C2 Nb1 Si1 (P3m1), +2.4% uniaxial strain along [0001] / GGA-PBE / DOS near E_F (about ±0.4 eV) 0.233 states/eV per atom
ordered Al0.75In0.25Sb (Pm-3m) / GGA-PBEsol / lattice parameter a 5.787 Å / density 5.849 g/cc / mean nearest-neighbour (NN) spacing 2.894 Å
C1 N3 Ti4 (C2/m), +2% biaxial strain in the (010) plane / GGA-PBEsol / DOS near E_F (about ±0.2 eV) 0.384 states/eV per atom
Be1 Cl2 (P-3m1) / PBE+D3 / lowest q = 0 optical phonon frequency ν_opt (minus sign if imaginary) 88.32 cm⁻¹ / direction-averaged optical dielectric constant 3.503
MgSnO2 (P4mm) / HSE06@PBE / calculated band gap 2.26 eV
Zr3HfO8 (P4/mmm) / LDA / calculated E_g (direct) 3.374 eV
Mo1 S2 Te2 W1 (Cm), +1.5% biaxial strain in the (100) plane / LDA / volume 21.4 Å3/atom
As5 Bi3 O12 (P1) / SevenNet-0+D3(BJ) (machine-learned potential) / E_form -1.26 eV/atom